Computed values

compound  system  theory  remark  result
the reaction Al(CH3)I2* → AlI2* + CH3* on Al/Cu-terminated η2-CuAl(001) (axes b < c < a)  -  RPBE//rev-vdW-DF2  this method puts whole depositions too far uphill  reaction energy with each species adsorbed separately 0.21 eV
the reaction Al(CH3)3* → Al(CH3)2* + CH3* on Al-terminated RuAl(100) precovered with 14.9 F per nm²  1.07 nm² cell  optB88-vdW//rev-vdW-DF2  this method puts whole depositions too far uphill; the surface itself rearranges  reaction energy with each species adsorbed separately -0.70 eV
2×1-reconstructed Si0.5Ge0.5(100) surface, one Cl per dimer atom  etch step (*Si)2(*SiCl)GeCl + Cl(g) → (*Si)(*SiCl)GeCl2 + *Si• (Cl• breaking the Ge-Si back bond, from the Ge side), Ge site with initial d(Ge–Cl) = 2.16 Å and d(Ge–Si) = 2.40, 2.41, 2.46 Å, 1.22 nm² supercell  r²SCAN+rVV10  not checked against measurements; its electronic state is in doubt; one random arrangement of the alloy; without the halogen atom's spin-orbit coupling  energy of reaction, separated reactants to product -1.29 eV
dissociation of adsorbed CH3CH2I into adsorbed CH2CH2I and H on Mo(110) with 2.3 preadsorbed Cp ligands per nm²  simulation cell of 1.75 nm² in the surface plane  r²SCAN+rVV10//rev-vdW-DF2  not checked against measurements; an adsorbed state may be short-lived  reaction energy with each species adsorbed separately -0.01 eV